PET-OMAD-S (machine-learned potential) run on cadmium telluride (#194) finished: polycrystalline shear modulus in the Voigt-Reuss-Hill approximation = 7.02 GPa, Young's modulus (Voigt–Reuss–Hill average) = 20.17 GPa, C11 = 66.34 GPa, C12 = 44.45 GPa, C13 = 44.40 GPa, C33 = 74.19 GPa; vs measured: CdTe (F-43m): shear modulus = 14.2 GPa, Young's modulus = 37.3 GPa
EAM (force field) run on Co3NiPt4 (#229) finished: polycrystalline shear modulus in the Voigt-Reuss-Hill approximation = 40.12 GPa, Young's modulus (Voigt–Reuss–Hill average) = 113.7 GPa, C11 = 238.5 GPa, C12 = 220.7 GPa, C44 = 95.29 GPa, Voigt-Reuss-Hill Poisson ratio ν_VRH = 0.416
SevenNet-0 (machine-learned potential) run on ErMn2AlAs (#107) finished: polycrystalline shear modulus in the Voigt-Reuss-Hill approximation = 27.89 GPa, Young's modulus (Voigt–Reuss–Hill average) = 75.55 GPa, C11 = 105.3 GPa, C12 = 89.73 GPa, C13 = 61.53 GPa, C33 = 143.1 GPa
MACE-MPA-0+D3(BJ) (machine-learned potential) run on B1 cesium fluoride finished: polycrystalline shear modulus in the Voigt-Reuss-Hill approximation = 10.86 GPa, Young's modulus (Voigt–Reuss–Hill average) = 28.31 GPa, C11 = 44.14 GPa, C12 = 13.98 GPa, C44 = 8.69 GPa, Voigt-Reuss-Hill Poisson ratio ν_VRH = 0.304; vs measured: shear modulus = 9.61 GPa (NaCl structure, polycrystal, 298 K, Voigt-Reuss-Hill average of single-crystal constants, from single-crystal elastic constants), Young's modulus = 25.41 GPa (NaCl structure, polycrystal, 298 K, Voigt-Reuss-Hill average of single-crystal constants, from single-crystal elastic constants), C11 = 44.06 GPa (NaCl structure, single crystal, 298 K, adiabatic, ultrasonic), C12 = 13.8 GPa (NaCl structure, single crystal, 298 K, adiabatic, ultrasonic), C44 = 7.03 GPa (NaCl structure), Poisson's ratio = 0.323 (NaCl structure, polycrystal, 298 K, Voigt-Reuss-Hill average of single-crystal constants, from single-crystal elastic constants)
PET-OMat-S (machine-learned potential) run on RbAu3PI (#156) finished: polycrystalline shear modulus in the Voigt-Reuss-Hill approximation = 5.55 GPa, Young's modulus (Voigt–Reuss–Hill average) = 13.80 GPa, C11 = 24.82 GPa, C12 = 9.02 GPa, C13 = 5.03 GPa, C33 = 7.79 GPa
PET-OMAD-S (machine-learned potential) run on HfSiC2 (#186) finished: polycrystalline shear modulus in the Voigt-Reuss-Hill approximation = 56.24 GPa, Young's modulus (Voigt–Reuss–Hill average) = 151.5 GPa, C11 = 270.9 GPa, C12 = 107.4 GPa, C13 = 103.1 GPa, C33 = 320.1 GPa
SevenNet-l3i5 (machine-learned potential) run on ordered Zr0.25Hf0.75Si2 (#8) finished: polycrystalline shear modulus in the Voigt-Reuss-Hill approximation = 70.58 GPa, Young's modulus (Voigt–Reuss–Hill average) = 179.2 GPa
MACE-MPA-0 (machine-learned potential) run on WSiC2 (#186) finished: polycrystalline shear modulus in the Voigt-Reuss-Hill approximation = 99.14 GPa, Young's modulus (Voigt–Reuss–Hill average) = 253.5 GPa, C11 = 331.2 GPa, C12 = 92.55 GPa, C13 = 128.6 GPa, C33 = 362.6 GPa